HISS gives the (11-20) surface of InGaNAs (space group R3m) (5.6 Å film) a VBM depth below vacuum of 5.6 eV. DFT (r2SCAN) gives the (010) face of As1 In5 N2 Sb2 (space group Cm) (thickness t = 6.0 Å) a VBM depth below vacuum of 5.0 eV. DFT-LDA predicts that the (100) face of Cs1 Li2 Sb1 (space group Pmmn) (thickness t = 9.5 Å) has a VBM depth below vacuum of 3.1 eV. OFR2 predicts that the (100) face of K1 Li1 O2 Zn1 (space group C2/m) (thickness t = 9.3 Å) has a VBM depth below vacuum of 2.9 eV. r2SCAN+rVV10 predicts that the (100) face of Ba1 Nb2 O8 Sn1 (space group C2/m) (thickness t = 4.5 Å) has a VBM depth below vacuum of 6.2 eV. PBEsol+D3(BJ) gives the (112̄0) face of ordered Mg₀.₄Cd₀.₆S (space group R3̄m) (thickness t = 3.8 Å) a VBM depth below vacuum of 5.5 eV. optB86b-vdW gives the (100) face of Al2 Mo1 O6 (space group P4₂/mnm) (thickness t = 9.0 Å) a VBM depth below vacuum of 7.5 eV. HISS predicts that the (11-20) surface of KMg2Cd2As3 (space group R-3m) (4.4 Å film) has a VBM depth below vacuum of 4.8 eV. DFT (PBEsol) predicts that the (010) face of cesium tribromide (space group Pnma) (thickness t = 9.8 Å) has a VBM depth below vacuum of 5.9 eV. DFT (r2SCAN) gives the (010) surface of Zr2CoS4 (space group Cm) (7.2 Å film) a VBM depth below vacuum of 4.7 eV. DFT-LDA gives the (100) face of ordered In₀.₆Al₀.₄As₀.₂Sb₀.₈ (space group C2) (thickness t = 19.8 Å) a VBM depth below vacuum of 4.9 eV. HSEsol gives an isolated sheet of Al1 In1 Se3 (remark: doubtful) a VBM depth below vacuum of 6.8 eV. hybrid DFT (HSE06) predicts that a slab cut parallel to the (100) plane of F6 K2 Na1 Sc1 (thickness of about 12 Å, with substitution of the outermost F by Cl) has a VBM depth below vacuum of 8.4 eV. DFT (r2SCAN) predicts that the (11-20) surface of RaCd2As2 (space group P-3m1) (4.5 Å film) has a VBM depth below vacuum of 3.9 eV. r2SCAN+D3(BJ) gives an isolated sheet of Pt1 Se8 Sn1 Ti2 (space group C2/m) (thickness of 2 layers) a VBM depth below vacuum of 5.8 eV. LDA+SOC gives an isolated sheet of tungsten telluride (space group P6̄m2) (number of layers: 1) a VBM depth below vacuum of 4.7 eV.